DFT results

formula	symmetry	system	functional	net spin on all the Ga atoms [electrons]	net spin on all the Mn atoms [electrons]	net spin on all the N atoms [electrons]
wurtzite GaN	P63mc	Mn on Ga's site next to a vacancy of N, charge +1, spin 2, about Cs symmetry	r2SCAN on HSE06 geometries	0.18	3.75	0.08